Ga6O12Sr4Te (I-43m) by MGGAC => electron effective mass 0.40 mₑ
BaCa2Bi2 intermetallic (P-3m1) by SCAN => electron effective mass 0.51 mₑ
ordered Mg0.25Hg0.25Zn0.5S (P-4m2) by TASK => electron effective mass 0.28 mₑ
LaSeCl (F-43m) by PBEsol+SOC (remark: doubtful) => electron effective mass 3.31 mₑ
Cs3NaSe (cesium sodium selenide) (Pm-3m) by mBJ => electron effective mass 0.36 mₑ
Li2Se3Si (Imm2) by LAK => electron effective mass 0.41 mₑ
Li5PTe (P4/mmm) by DFT-PBEsol => electron effective mass 0.43 mₑ
Cd2InLiS2Se2 (Fmm2) by rMS-RPBEl => electron effective mass 0.20 mₑ
Tl2PbI4 (thallium lead iodide) (C2/m) by r²SCAN+SOC => electron effective mass 0.30 mₑ
ordered In0.5Al0.25Ga0.25Se (Cm) by DFT-PBEsol => electron effective mass 0.24 mₑ
CsMgSb (P4/nmm) by DFT-r2SCAN => electron effective mass 0.31 mₑ
IMgS2Sb (C2/m) by DFT-r2SCAN (remark: doubtful) => electron effective mass 0.42 mₑ
Ag2MgSSe3Si (Cm) by DFT-HSE06 => electron effective mass 0.19 mₑ
AsCa4ClS2 (I4/mmm) by r²SCAN+D3(BJ) (remark: doubtful) => electron effective mass 0.42 mₑ
SbSiTe3 (R-3) by rVV10 (remark: doubtful: the gap is so narrow that the bands may be inverted) => electron effective mass 0.09 mₑ
TiPtO4 (titanium platinum oxide) (I4_1md) by PBEsol+SOC => electron effective mass 0.98 mₑ
GeSSb4Te6 (P-3m1) by r²SCAN+rVV10 (remark: doubtful: the gap is so narrow that the bands may be inverted) => electron effective mass 0.12 mₑ
YNbO4 (yttrium niobate) (P2/c) by DFT-PBEsol => electron effective mass 1.83 mₑ
RbPbTlBr6 (rubidium lead thallium bromide) (P312) by TASK => electron effective mass 1.89 mₑ
BrCsHI (Pm) by DFT (LDA) => electron effective mass 0.42 mₑ
Sc2YN3 (scandium yttrium nitride) (P2_1/m) by AK13 (remark: doubtful) => electron effective mass 0.31 mₑ
ordered CdAs1.5P0.5 (C2) by DFT-PBEsol => electron effective mass 0.23 mₑ
CsNaPbF6 (cesium sodium lead fluoride) (P312) by DFT-PBEsol => electron effective mass 1.24 mₑ
ordered AgGa0.5Al0.5O2 (I-4) by GAM => electron effective mass 0.28 mₑ
S2Se4SnZr2 (P3m1) by r²SCAN+D3(BJ) => electron effective mass 0.48 mₑ
La2Te3 (R-3c) by DFT-PBEsol => electron effective mass 0.90 mₑ
AsIrTe (Pca2_1) by optB88-vdW => electron effective mass 0.77 mₑ
Cs2K3NaH4Cl2 (C2) by r²SCAN+D4 => electron effective mass 0.61 mₑ
MgZn3STeSe2 (Pmm2) by GLLB-SC => electron effective mass 0.16 mₑ
CuHgLiS4Sn (I-4) by r²SCAN+SOC => electron effective mass 0.15 mₑ
Ag2Sc4BiAsSe4 (C222) by DFT-PBEsol (remark: doubtful) => electron effective mass 1.03 mₑ
AsLaSSr (R3m) by r²SCAN+D3(BJ)-ATM => electron effective mass 0.36 mₑ